Simulation summary

When a Zn atom (bonded to 3 O; to 4 O without the defect; 1.90 Å from the defect) at an O vacancy (charge 0; the missing O was bonded to 1 In, 1 Ga and 1 Zn; nearest metals In at 1.8 Å, Zn at 1.9 Å, Ga at 2.3 Å, In at 2.9 Å and In at 3.5 Å) in InGaZnO4 (amorphous) is calculated with HSE06 on r²SCAN geometries (remark: such values missed their lab check; a learned potential made the glass), the ⁶⁷Zn quadrupolar coupling constant C_Q is 26.9 MHz.
We ran r²SCAN on r²SCAN+rVV10 geometries on an O atom (in CO; bonded to C) of reacted COS (split into CO (on Ru) and S (on Al and Ru)) on pristine RuAl(110) (areal coverage of 1.00 per square nanometer) (remark: other products may be lower) and found that its net Bader charge of the oxygen atom in the ground state is -1.16 e, its final-state partial charge on O from Bader analysis, including the charge of the core hole is -0.73 e and its number of electrons gained by the adsorbate on core-hole formation from Bader analysis, which overestimates the charge transfer is 0.95.
We ran ωB97M-V//ωB97X-D3(BJ) on gaseous Fe(CO)2(NH3) (name: amminedicarbonyliron) (remark: not checked against measurements; spin-contaminated; a ground state's spin is unsure) and found that its electron affinity E(optimized neutral) − E(optimized anion) is 0.18 eV.
When the reaction Si-CH3 + HBr → Si-Br + CH4 of one molecule with one Si-CH3 bond in hydrogenated a-SiCN containing 39 atom % H (Si36N22C28H54 supercell) (lowest identified by screening such bonds) is calculated with rev-vdW-DF2 on r²SCAN+rVV10 geometries (remark: barely checked against measurements; the glass is a bond-switching model; probably about 0.2 eV too low, to judge by coupled cluster on molecules; a higher saddle may lie on the way), the E(TS) − E(free molecule) − E(empty glass) is 0.43 eV.
When a Ga atom (in C2H6Ga; bonded to 2 C, and to Si of the surface) of reacted GaMe3 (split into C2H6Ga (on Si) and CH3 (on Si)) on Si(100)-(2×1):F with F–Si–Si–F dimers (areal coverage of 0.85 per square nanometer) is calculated with r²SCAN+rVV10 (remark: other products may be lower), the bond distance R(Ga–C) is 1.95 Å, the r(Ga_ads–Si_surf) is 2.43 Å and the height along the surface normal, measured from the adsorbate-free slab's topmost heavy atom is 0.9 Å.
We ran HSE06 + transition-state theory with a kT/h prefactor on a regular O atom near the interface of HfO2/SiO2 on Si(001) (2.2 Å into the amorphous SiO2 from interface 4, the lower (001) face of Si against SiO2, total charge +1, reaction: H in a bond of the channel → H on the interface's O) (remark: one path at one site in one model; not checked against measurements) and found that its log10(kf/s⁻¹) with zero-point energy correction at 125 °C is -0.3, its log10(kf/s⁻¹) with zero-point energy correction at 400 °C is 5.3, its log10 kr (s⁻¹, ZPE-corrected, T = 125 °C) is -0.6 and its log10 kr (s⁻¹, ZPE-corrected, T = 400 °C) is 5.2.
We ran rev-vdW-DF2//r²SCAN+rVV10 on the removal of one surface atom as MoCl4(g) on initially clean Mo(110) after adsorption of 10.7 Cl atoms per nm² (0.84 nm^2 surface supercell) (remark: not checked against measurements; an upper bound) and found that its lowest removal energy found among the sites, with any ligands supplied by the surface is 4.85 eV.
We ran optB88-vdW//rev-vdW-DF2 on SiHI2 adsorbed on Si-terminated tetragonal MoSi2(112) precovered with 12.1 O per nm² (1.24 nm² cell) (remark: the same calculation in rev-vdW-DF2 missed its lab check on clean surfaces; the surface itself rearranges; the layer has a lower arrangement that the search missed; may include a further rebuilding of the surface) and found that its formation energy taking HI(g), SiH4(g) and H2(g) as reference states is -2.31 eV.
We ran ωB97M-V/SMD//B3LYP-D4 with no outer waters and a literature proton hydration energy on the formation of neutral [TeO(OH)2(H2O)] plus H2O and H⁺ from the [Te(OH)3(H2O)2]⁺ cation in water (remark: this method missed its lab check; the method's mean absolute error on like measurements is 4.1 log units) and found that its pKa (25 °C) is -0.2 and its standard-state reaction Gibbs free energy (25 °C) is -1.1 kJ mol⁻¹.
We ran ωB97M-V without VV10//ωB97X-D3(BJ) on gaseous CHI2 (name: diiodomethyl radical) and found that its electric dipole moment is 0.43 D.
When a Ga atom (neighbours O at 1.87, 1.88, 1.90 and 1.90 Å; nearest metal Zn at 2.89 Å; 4.84 Å from the defect) at an O vacancy holding one H (charge 0; as H on metal; the missing O was bonded to 3 Ga; nearest metals Ga at 1.9 Å, Ga at 1.9 Å, Ga at 2.0 Å, Ga at 3.3 Å and Ga at 3.3 Å) in amorphous In-Ga-Zn oxide (In:Ga:Zn = 1:3:2) is calculated with HSE06 on r²SCAN geometries (remark: a learned potential made the glass; it may ionize in a larger cell; this form is never the stable one in HSE06), the s-projected atomic spin population (PAW sphere) is 0.006 electrons, the p contribution to the atom's net spin in its projector augmented-wave (PAW) sphere is 0.005 electrons and the l = 2 spin population in the atom's PAW augmentation sphere is 0.002 electrons.
We ran ωB97M-V/SMD//B3LYP-D4 on the aqueous oxidation of the Si-Si bond of SiH2(OH)-Si(SiH3)2GeH3 (a cluster model of SiGe) by peracetic acid (3 extra explicit H2O, [etchant] = 1 M, one-step oxidation, not the lowest path found) (remark: this method missed its lab check) and found that its free energy of activation ΔG_act (25 °C, max. rise from reactants or any prior minimum) is 91.0 kJ mol⁻¹.